MoO2I adsorbate on Mo(110) by RPBE//rev-vdW-DF2 (remark: the same calculation in rev-vdW-DF2 missed its lab check on binding energies; a bond is so stretched that an adsorbate may be little more than its pieces; some starts fell apart, so it may be short-lived) -> Gibbs free energy change on adsorption (harmonic) at 200 °C and 10 Pa -2.86 eV, Gibbs free energy change on adsorption (harmonic) at 300 °C and 10 Pa -2.55 eV, Gibbs free energy change on adsorption (harmonic) at 400 °C and 10 Pa -2.25 eV